Computed values

## AlH$_3$(N(CH$_3$)$_3$)(a) → AlH$_3$(a) + N(CH$_3$)$_3$(a) on mixed Al/Co-terminated CoAl (110)
rev-vdW-DF2 results
remark: this method puts whole depositions too far uphill
reaction energy with each species adsorbed separately: 0.28 eV